Formula & Case & Functional & Remark & Initial-state ΔBE(O 1s) vs. the O mean in the defect-free film [eV] & O 1s binding energy shift without final-state effects, relative to the same atom in the absence of the defect [eV] \\
\hline
amorphous oxide with a metal composition of In:Ga:Zn = 2:1:3 & O atom (bonded to 1 In, 1 Ga and 2 Zn; 3.38 Å from the defect) at an O vacancy (charge +2; the missing O was bonded to 1 Ga and 3 Zn; nearest metals Zn at 2.2 Å, Ga at 2.2 Å, Zn at 2.2 Å, Zn at 2.6 Å and Ga at 3.2 Å) & r²SCAN & not checked against measurements; a learned potential made the glass; includes a lasting rearrangement of the glass; without the cell's charged background, about 0.2 eV higher per unit of positive charge; with the core hole its sign may differ & 0.56 & -0.12 \\